Computed values

crystal  symmetry  case  experiment  theory  remark  result
Pt2CuAl  #139  -  -  PET-OMat-S (machine-learned potential)  -  lowest optical phonon at the zone centre (negative if imaginary) 87.61 cm⁻¹
PbSiO4  #65  -  -  DFT (PBEsol)  -  lowest optical phonon at the zone centre (negative if imaginary) 65.82 cm⁻¹
zinc(II) sulfide  #160  +1.5% biaxial strain parallel to (0001)  -  DFT (PBEsol)  -  lowest optical phonon at the zone centre (negative if imaginary) 56.46 cm⁻¹
AlSiS3  P-31m  -  -  rev-vdW-DF2  -  lowest optical phonon at the zone centre (negative if imaginary) 141.2 cm⁻¹
tetragonal BaO2  I4/mmm  +1.5% shear strain between [001] and [110]  -  DFT (r2SCAN)  -  lowest optical phonon at the zone centre (negative if imaginary) 169.3 cm⁻¹
MgZrIrCo  #216  +3% biaxial strain parallel to (110)  -  DFT (PBEsol)  -  lowest optical phonon at the zone centre (negative if imaginary) 148.3 cm⁻¹
Cd3ZnS2Te2  R3m  -  -  Stillinger-Weber (force field)  -  lowest optical phonon at the zone centre (negative if imaginary) 44.00 cm⁻¹
Cs2NaTa3O9  P-3m1  -  -  DFT (PBEsol)  -  lowest optical phonon at the zone centre (negative if imaginary) -157.9 cm⁻¹; mean electronic relative permittivity 5.988; long-wavelength refractive index (mean over directions) 2.447
AuSbO4  #82  -  -  DFT (r2SCAN)  -  lowest optical phonon at the zone centre (negative if imaginary) 150.2 cm⁻¹; mean lattice thermal conductivity at 300 K 9.897 W/(m K); lattice thermal conductivity across the c axis at 300 K 12.46 W/(m K); lattice thermal conductivity along the c axis at 300 K 4.772 W/(m K); mean lattice thermal conductivity at 300 K with a single isotope of each element 9.918 W/(m K)
CdZnSi2As4  #82  -  -  DFT (r2SCAN)  -  lowest optical phonon at the zone centre (negative if imaginary) 63.44 cm⁻¹
HgGaBr4  #2  pressure: 1.5 GPa  -  HSE06+D3(BJ)  -  lowest optical phonon at the zone centre (negative if imaginary) 22.00 cm⁻¹
AuCuS  Cmcm  -  -  N12  -  lowest optical phonon at the zone centre (negative if imaginary) 53.67 cm⁻¹
GaScO3  #161  -  -  DFT (r2SCAN)  -  lowest optical phonon at the zone centre (negative if imaginary) 175.0 cm⁻¹; mean lattice thermal conductivity at 300 K 9.790 W/(m K); lattice thermal conductivity across the c axis at 300 K 9.672 W/(m K); lattice thermal conductivity along the c axis at 300 K 10.03 W/(m K); mean lattice thermal conductivity at 300 K with a single isotope of each element 9.823 W/(m K)
Sc3Sn  P63/mmc  on the lattice of Ti3Sn  -  hybrid DFT (HSE06)  -  lowest optical phonon at the zone centre (negative if imaginary) -68.13 cm⁻¹
Sr2BiF2  #139  -  -  SevenNet-0 (machine-learned potential)  -  lowest optical phonon at the zone centre (negative if imaginary) 57.01 cm⁻¹
Zn2SnSiAs4  #121  pressure: 1.5 GPa  -  DFT-LDA  -  lowest optical phonon at the zone centre (negative if imaginary) 61.29 cm⁻¹
CdPbF6  #148  under biaxial strain of +3% in the (0001) plane, other dimensions fixed  -  hybrid DFT (HSE06)  doubtful: it relaxed to a cell whose proportions differ from the given one's by over 8%  lowest optical phonon at the zone centre (negative if imaginary) 47.01 cm⁻¹
wurtzite carborundum  -  +0.75% biaxial strain parallel to (11-20)  unstrained SiC (6H, P63mc): thermal conductivity 4.89 W/(cm K) (anisotropic), thermal conductivity 273 W/(m K) (single crystal, along c, 300 K, semi-insulating); unstrained SiC (hexagonal α, P63mc): thermal conductivity 490 W/(m K) (single crystal, in the basal plane, 298 K)  DFT (r2SCAN)  -  lowest optical phonon at the zone centre (negative if imaginary) 270.8 cm⁻¹; mean lattice thermal conductivity at 300 K 417.4 W/(m K); lattice thermal conductivity across the c axis at 300 K 437.7 W/(m K); lattice thermal conductivity along the c axis at 300 K 377.0 W/(m K); mean lattice thermal conductivity at 300 K with a single isotope of each element 468.8 W/(m K)
Ba2RhPd  #160  -  -  DFT (r2SCAN)  -  lowest optical phonon at the zone centre (negative if imaginary) 48.06 cm⁻¹
LiScSTe  #9  -  -  DFT (r2SCAN)  -  lowest optical phonon at the zone centre (negative if imaginary) 59.70 cm⁻¹; mean electronic relative permittivity 5.099; long-wavelength refractive index (mean over directions) 2.258
TlMgRhI6  #149  -  -  hybrid DFT (HSE06)  -  lowest optical phonon at the zone centre (negative if imaginary) 21.28 cm⁻¹
MgPt2In  #139  -  -  MACE-MPA-0 (machine-learned potential)  -  lowest optical phonon at the zone centre (negative if imaginary) 71.00 cm⁻¹
LiYPtSi  F-43m  -  -  DFT (PBEsol)  -  lowest optical phonon at the zone centre (negative if imaginary) 143.8 cm⁻¹
WMo2  Fd-3m  -  -  hybrid DFT (HSE06)  -  lowest optical phonon at the zone centre (negative if imaginary) -30.31 cm⁻¹